Within transition-state theory on rev-vdW-DF2//r2SCAN+rVV10, the reaction O-H* + SiMe3(OMe) → O-SiMe3* + MeOH (SiMe3(OMe) = methoxytrimethylsilane) on amorphous HfO2 with 6.7×10¹⁴ OH/cm² (1.19 nm² surface unit cell, gas-phase pressure of 10 Pa) (remark: this method missed its lab check on sticking probabilities; one patch of a glass that a learned potential made) is found to have a log₁₀ of the net reaction rate per surface site (s⁻¹) at 150 °C, side reactions ignored of -3.9, a log₁₀ of the net reaction rate per surface site (s⁻¹) at 250 °C, side reactions ignored of -3.7, a log₁₀ of the net reaction rate per surface site (s⁻¹) at 350 °C, side reactions ignored of -3.6 and a log₁₀ of the net reaction rate per surface site (s⁻¹) at 450 °C, side reactions ignored of -3.5.

Within transition-state theory on rev-vdW-DF2//r2SCAN+rVV10, the reaction Ru(tmm)(CO)3 → Ru(tmm)(CO)2* + CO* (Ru(tmm)(CO)3 = tricarbonyl(trimethylenemethane)ruthenium) at a full inhibitor layer of butanethiol (bound by BuSH → C4H9S* + ½ H2; 5.6 per nm²) on bare (100) face of TiN (1.78 nm² surface unit cell, gas-phase pressure of 10 Pa) (remark: not checked against measurements; from a constrained structure, not a true saddle; its electronic state is in doubt; the final products' energy is unknown; the inhibitors move aside, over an unknown barrier; the reference layer relaxed to a lower form; with estimated vibrations) is found to have a log₁₀ of the net reaction rate per surface site (s⁻¹) at 150 °C, side reactions ignored of -71.0, a log₁₀ of the net reaction rate per surface site (s⁻¹) at 250 °C, side reactions ignored of -57.9 and a log₁₀ of the net reaction rate per surface site (s⁻¹) at 350 °C, side reactions ignored of -48.9.